Calculated properties

- orthorhombic YMO: DFT-r2SCAN largest altermagnetic splitting 0.07 eV, mean altermagnetic splitting 0.011 eV, lead of the best altermagnetic order over the best other 2.5 meV per magnetic atom
- hexagonal Mn2O8V3 (space group P63mc): DFT-r2SCAN largest altermagnetic splitting 0.03 eV, mean altermagnetic splitting 0.002 eV, lead of the best altermagnetic order over the best other 23.2 meV per magnetic atom
- double perovskite O6OsSr2Y: DFT-r2SCAN largest altermagnetic splitting 0.05 eV, mean altermagnetic splitting 0.010 eV, lead of the best altermagnetic order over the best other 0.7 meV per magnetic atom
- YCrO3 (space group Pnma): DFT-r2SCAN largest altermagnetic splitting 0.10 eV, mean altermagnetic splitting 0.016 eV, lead of the best altermagnetic order over the best other 4.4 meV per magnetic atom